| Formula | System | Method | Remark | Transition-state energy relative to the separated reactants [eV] | Activation barrier from the adsorbed state [eV] |
|---|---|---|---|---|---|
| methylated amorphous SiO2 (a model of SiOCH), with 2.8 Si-CH3 and 1.4 OH per nm² | reaction [C5H9O2]* + Ru(tmm)(CO)3 → [C5H9O2]Ru(tmm)(CO)2* + CO (Ru(tmm)(CO)3 = tricarbonyl(trimethylenemethane)ruthenium) at a full inhibitor layer of pivalic acid (bound by tBuCOOH + OH* → C5H9O2* + H2O; 0.7 per nm²), 1.45 nm² cell | rev-vdW-DF2//r²SCAN+rVV10 | not checked against measurements; an unconfirmed saddle; one patch of a glass that a learned potential made; the slab may have a lower form | 1.72 | 2.21 |